First-principles data

We ran r²SCAN+rVV10 on a surface Ru atom (bonded to 4 H and 9 Ru; 0.1 Å above the adsorbate-free surface's top heavy atom) beside intact adsorbed O2 on 1 ML H(fcc)/Ru(0001) (coverage 0.99 per nm²) (remark: at best metastable, as a reacted form is lower; a bond of the surface opens) and found that its min. Ru-H bond distance is 1.59 angstrom, its length of the longest ruthenium–hydrogen bond is 1.80 angstrom, its shortest Ru–Ru bond length is 2.70 angstrom and its longest Ru–Ru bond length is 2.76 angstrom.